DFT results

r2SCAN predicts that IrYbF7 in P21, No. 4 has a fluorine 2p occupation number per atom of 5.5 and a fluorine 2p band centre (filled states only, valence band top at zero) of -4.53 eV.
r2SCAN gives ZnSrS2 in Pnma, No. 62 a zinc 3d occupation number per atom of 10, a zinc 3d band centre (filled states only, valence band top at zero) of -5.97 eV, a sulfur 3p occupation number per atom of 5.4 and a sulfur 3p band centre (filled states only, valence band top at zero) of -1.71 eV.